First-principles data

[r²SCAN] LaY₂Al₉ in C2/m, No. 12: DOS within ~0.4 eV of EF = 0.456 states/eV per atom
[BEEF-vdW] Ti2MoGe2Si4 in C222, Ga substituting for Ge, 1 in 8 (remark: doubtful: it includes the strain energy of another functional's geometry): substitution energy = 0.00 eV
[PET-MAD-S 1.6 (machine-learned potential)] Sr₃Pd₂As₃ in Cmcm, No. 63: bulk modulus K = 52 GPa
[rev-vdW-DF2] YScB₄ in P6/mmm, No. 191, Zr incorporated on the Y sublattice (ZrY), 1/9 substitution (remark: doubtful: it includes the strain energy of another functional's geometry): substitution energy = -1.02 eV